First-principles data

DFT-r2SCAN gives the 24 Zn atoms in amorphous-phase InGaZnO4 (defect-free, quenched sample 1) (remark: not checked against measurements; a learned potential made the glass) a mean Zn 1s core-level binding-energy shift in the initial-state approximation for the 17 sites bonded to 4 O, with respect to the mean of all Zn sites of -0.01 eV and a mean Zn 1s core-level binding-energy shift in the initial-state approximation for the 6 sites bonded to 5 O, with respect to the mean of all Zn sites of -0.10 eV.